DFT results

Task: estimate the DFT (PBEsol) result for Ni6SiAs [P4/mmm] (on the lattice of Ni6SiSb) (remark: doubtful: the average over energy may be far from the value at the Fermi level itself, and can even change the other way).
Answer: density of states within about 0.2 eV of the Fermi energy 0.675 states/eV per atom

Task: estimate the PET-MAD-S 1.6 (machine-learned potential) result for Zr₂PdSb₃ [P4̄m2, No. 115].
Answer: volume 22.6 Å3/atom

Q: What does SevenNet-l3i5 (machine-learned potential) give for SC16 GaAs [Pa-3] (+1% uniaxial strain along [001])?
A: The lowest zone-centre optic mode frequency (negative when imaginary) is 59.39 cm⁻¹.

Task: estimate the DFT (PBEsol) result for SrYGa₂ [Amm2, No. 38].
Answer: lowest zone-centre optic mode frequency (negative when imaginary) 96.15 cm⁻¹, e-ph coupling constant 0.320 and electron mean free path λ (300 K) 4.731 nm